Calculated properties

## CaMnAl6 intermetallic [#123]
DFT-r2SCAN results
remark: doubtful
incompressibility: 69 GPa

## ordered SnTe0.25S1.75 [#156]
rVV10 results
incompressibility: 33 GPa